Simulation summary

| Crystal | Symmetry | Case | Theory | Remark | Result |
|---|---|---|---|---|---|
| AlN | P63mc, hexagonal | Na substituting for Al at an a-type threading edge dislocation (TED), Burgers vector 1/3⟨11-20⟩, line along [0001], glide plane (1-100), core structure: 4 ring, one defect per 10.0 Å of line | r2SCAN meta-GGA | this method missed its lab check in Si; the clean core has a lower form, which was corrected for | binding energy to the dislocation in charge state -2 (positive = attractive) 3.00 eV; binding energy to the dislocation in charge state 0 (positive = attractive) 3.29 eV; binding energy to the dislocation in charge state -1 (positive = attractive) 3.25 eV |
| NH-terminated TiN(111) (1 ML of NH on the sites of the next N layer) | - | Al atom (in C2H6Al; bonded to 2 C, and to 2 N of the surface) of the adsorbed product of the step N-H* + AlMe3 → N-AlMe2* + CH4, coverage 1.08 per nm² | RPBE ΔSCF on r²SCAN+rVV10 geometries | not checked against measurements; an idealized termination; the product may have lower forms | core-level Al 2p3/2 binding-energy shift (relative to Al bonded to 3 C in gaseous AlMe3, after adding the adsorbate-free surface's work function) -3.87 eV |
| clean Al(111) surface | - | F atom (bonded to C; F-C 1.38 Å; one of 4 alike) of intact adsorbed hexafluorobutadiene, coverage 0.91 per nm² | RPBE ΔSCF on r²SCAN+rVV10 geometries | not checked against measurements; at best metastable, as a reacted form is lower | EB(F 1s) plus adsorbate-free surface work function, minus EB of F bonded to C in gaseous C4F6 (F–C 1.31 Å) -4.80 eV |
| amorphous SiO2 with 4.1 OH per nm² | - | loss peak (mostly the O-H stretch of OH bonded to Si) in the infrared difference spectrum (after less before, reacting groups only, field normal to the surface, 20 cm-1 line width) of the step (O)2Hf(NEtMe)2* + H2O → (O)2Hf(NEtMe)(OH)* + HNEtMe (earlier: Hf(NEtMe)4 binds at O-H and loses NEtMe as HNEtMe, then the grafted group loses NEtMe as HNEtMe to another O-H), 1.5 nm² cell | r²SCAN+rVV10 | not checked against measurements; one small patch, and a learned potential made the glass; the product may have lower forms | IR int. loss (normalized per cell, height-matched single line) 30 km/mol |
| amorphous In-Ga-O with In:Ga = 1:2 | - | O atom (bonded to 3 Ga; 3.31 Å from the defect) at interstitial H (charge -1; as H on metal; nearest metals Ga at 1.5 Å, In at 2.7 Å, Ga at 2.8 Å, Ga at 3.5 Å and Ga at 3.6 Å) | r2SCAN meta-GGA | not checked against measurements; a learned potential made the glass; usually not the lowest form at this charge; includes a lasting rearrangement of the glass; without the cell's charged background, about 0.2 eV higher per unit of positive charge; with the core hole its sign may differ | initial-state ΔBE(O 1s) vs. the O mean in the defect-free film 0.06 eV; defect-induced initial-state shift in the O 1s binding energy of the same atom 0.19 eV |
| m-HfO2 | - | pair made of a substitutional barium impurity at the hafnium site and a substitutional sulfur impurity at the oxygen site, charge +1, spin 1/2, on the O site with 3 Hf at a mean 2.08 Å, about C1 symmetry, nucleus: O with 3 Hf at 2.04 to 2.13 Å, 2.46 Å from the atom with the most spin | r²SCAN on HSE06 geometries | this charge is never the stable one | e²qQ/h for ¹⁷O 1.14 MHz; local spin population from Voronoi analysis 0.099 electrons |
| Al3Zr | I4/mmm, tetragonal | isolated [100] nanowire with a diameter of 1.15 nm, made, D023 structure, 24 atoms per repeat, as Al18Zr6 | PBEsol on rescaled r²SCAN geometries | functionals differ widely on its moments | highest atom-resolved magnetic moment 0.00 μ_B |
| initially clean rutile GeO2(110) with 0.9 adsorbed HF molecules per nm² | - | 1.07 nm² cell | r²SCAN+rVV10 | sensitive to the slab's thickness | broken back-bond count per simulation cell 0 |